Calculated properties

Crystal, Space group, Theory, Mean atomic volume [Å³/atom]
Au4AgGa, No. 65, GAM, 18.4